Simulation summary

At the transition-state theory on rev-vdW-DF2//r2SCAN+rVV10 level, the reaction MoCl5 → MoCl4* + Cl* at a full inhibitor layer of pyrrole (bound by pyrrole → C4H4N* + ½ H2; 4.6 per nm²), less one molecule per cell, on clean Mo(110) surface (1.54 nm² periodic slab, gas held at 10 Pa) (remark: not checked against measurements; the inhibitors move aside, over an unknown barrier; with estimated vibrations) shows a log10 of the forward rate per site in s⁻¹, ignoring the reverse reaction (400 °C) of 4.1.
At the transition-state theory on rev-vdW-DF2//r2SCAN+rVV10 level, the reaction MoOCl4 → MoOCl3* + Cl* at a full inhibitor layer of pyridine (bound by pyridine → C5H4N* + ½ H2; 4.5 per nm²), less one molecule per cell, on TiN (100), bare (1.78 nm² periodic slab, gas held at 10 Pa) (remark: not checked against measurements; no saddle was found; the products lie above the transition state; with estimated vibrations) shows a log10 of the forward rate per site in s⁻¹, ignoring the reverse reaction (400 °C) of 4.1.